Simulation summary

formula & symmetry & method & result \\
\hline
trigonal Sc3C2Cl & No. 164 & HSE06 & calculated minimum direct band gap 1.29 eV \\
Zr3Pt & I-42m & r²SCAN & ρ_calc 9.25 g cm⁻³; cohesive energy of the solid 6.32 eV/atom; DOS at EF 1.01 per eV per atom \\
CuOCN & R3m & r2SCAN+rVV10 & formation enthalpy -0.24 eV/atom \\
Sc3Ni4Si4 & Immm & PBE & cell volume per atom 14.3 Å3/atom \\
tetragonal manganese uranium nitride MnU2N2 & No. 139 & r²SCAN & max. atomic moment 2.74 Bohr magnetons; Js 0.33 T; abs(P(EF)) 62 % \\
SrYMn2O6 & P21/m & r²SCAN & cell volume per atom 11.1 Å3/atom \\
orthorhombic Cs-Ba-Bi compound CsBaBi & No. 62 & PBE & net magnetic moment μ 0.00 μB/atom \\
MnRh2TeSe3 & Imm2 & r2SCAN+rVV10 & cell volume per atom 21.6 Å3/atom \\
hexagonal titanium tantalum nitride TiTaN2 & No. 194 & r²SCAN & max. atomic moment 0.28 Bohr magnetons; Js 0.13 T; abs(P(EF)) 5 %; energetic preference for ferromagnetism over the lowest-lying alternative ordering 3 meV per magnetic atom \\
tetragonal Ni-Ga compound Ni3Ga4 & No. 123 & r²SCAN & ρ_calc 8.22 g cm⁻³; energy relative to competing phases 70 meV/atom; cohesive energy of the solid 3.97 eV/atom; DOS at EF 0.42 per eV per atom \\
cubic Li-Pd compound LiPd3 & No. 225 & PBE & net magnetic moment μ 0.00 μB/atom \\
monoclinic lithium copper oxide LiCuO2 & No. 14 & HSEsol & formation enthalpy -1.13 eV/atom \\
rhombohedral lithium beryllium nitride Li5Be4N3 & No. 166 & r²SCAN & bulk elastic modulus 61 GPa \\
Tl2AgAlF6 & Fm-3m & PBE0 & cell volume per atom 15.8 Å3/atom \\
orthorhombic calcium cadmium arsenide Ca2CdAs2 & No. 36 & HSE06 & net magnetic moment μ 0.00 μB/atom \\
tetragonal zinc aluminum telluride ZnAl2Te4 & No. 82 & r2SCAN with spin-orbit coupling & ΔSO (r2SCAN+SOC) 0.807 eV; spin splitting at the top of the valence band with the r2SCAN meta-GGA 0.000 meV; αR (VBM, r2SCAN) 0.03 eV Å; r2SCAN spin splitting at the conduction band minimum 4 meV; CBM Rashba splitting parameter calculated with r²SCAN 0.18 eV Å \\